DFT results

| Crystal | Symmetry | Theory | Mean distance from the Sc site to its 18 nearest neighbours [Å] |
|---|---|---|---|
| ScPt2Si2 | C2/m | r2SCAN | 3.216 |